Simulation summary

| compound | space group | system | theory | density of electronic states g(E) within roughly 0.4 eV on either side of the Fermi level [states/eV per atom] | strain energy [meV/atom] | ⟨σ∥⟩ (tension positive) [GPa] |
|---|---|---|---|---|---|---|
| Nb3MoS8 (niobium molybdenum sulfide) | R3m, #160 | +3% biaxial strain in the (0001) plane, other dimensions held | HSE06+D3(BJ) | 0.483 | 27.67 | 7.793 |